{"compound": "arsenic incorporated at one Si lattice site 4.4 Å beneath the Si-terminated (112) surface of MoSi2 (tetragonal)", "method": "rev-vdW-DF2", "As z-coordinate relative to the top atoms of the clean slab (positive towards vacuum) [Å]": -4.33, "off-site relaxation distance of arsenic [Å]": 0.02, "As–Mo nearest-neighbour distance [Å]": 2.58, "As–Si nearest-neighbour distance [Å]": 2.68, "q_Bader(As) [e]": -0.43, "largest atomic displacement in the host lattice [Å]": 0.15}
{"compound": "single As dopant replacing a host atom 4.5 Å under the Ti(0001) surface", "method": "rev-vdW-DF2", "remark": "magnetic, but relaxed without spin", "As z-coordinate relative to the top atoms of the clean slab (positive towards vacuum) [Å]": -4.51, "off-site relaxation distance of arsenic [Å]": 0.02, "As–Ti nearest-neighbour distance [Å]": 2.79, "q_Bader(As) [e]": -1.66, "largest atomic displacement in the host lattice [Å]": 0.23}
{"compound": "As substituting for one Al atom in the outermost atomic layer of Al-terminated Al3Ti(110)", "method": "rev-vdW-DF2", "As z-coordinate relative to the top atoms of the clean slab (positive towards vacuum) [Å]": -0.09, "off-site relaxation distance of arsenic [Å]": 0.09, "As–Al nearest-neighbour distance [Å]": 2.58, "As–Ti nearest-neighbour distance [Å]": 2.74, "q_Bader(As) [e]": -1.51, "largest atomic displacement in the host lattice [Å]": 0.09}
{"compound": "Mo(110) with one top-layer Mo atom replaced by As", "method": "rev-vdW-DF2", "As z-coordinate relative to the top atoms of the clean slab (positive towards vacuum) [Å]": 0.21, "off-site relaxation distance of arsenic [Å]": 0.21, "As–Mo nearest-neighbour distance [Å]": 2.76, "q_Bader(As) [e]": -0.70, "largest atomic displacement in the host lattice [Å]": 0.05}